Computed values

Ge-centred dangling bond with Si₂Ge back-bonds near the SiO2/Si0.5Ge0.5(001) interface with Si0.5Ge0.5 at its own relaxed lattice constant, 1.4 Å into the Si0.5Ge0.5 from interface 1, total charge 0, reaction: Ge• + H2 → Ge-H + H
functional: LC-ωPBE + transition-state theory with a kT/h prefactor
remark: one path at one site in one model; the released atom ends up bonded, not free; an end point may not be fully relaxed; the same calculation in HSE06 missed its lab check
log10 of the forward rate constant (s⁻¹) from the ZPE-corrected barrier at 125 °C: -1.1
log10 of the forward rate constant (s⁻¹) from the ZPE-corrected barrier at 400 °C: 4.8
zero-point-corrected log10 of the reverse reaction rate in s⁻¹ at 125 °C: 3.5
zero-point-corrected log10 of the reverse reaction rate in s⁻¹ at 400 °C: 7.6

isolated neutral P–Ca atom pair, lowest electronic state found, relative to the separated-atom limit
functional: scalar-relativistic LDA
remark: not checked against measurements
pair interaction energy at an interatomic distance of 0.15 Å: 10528.0 eV
pair interaction energy at an interatomic distance of 0.2 Å: 6032.7 eV
pair interaction energy at an interatomic distance of 0.25 Å: 3819.5 eV
pair interaction energy at an interatomic distance of 0.3 Å: 2630.3 eV
pair interaction energy at an interatomic distance of 0.35 Å: 1833.2 eV
pair interaction energy at an interatomic distance of 0.4 Å: 1292.9 eV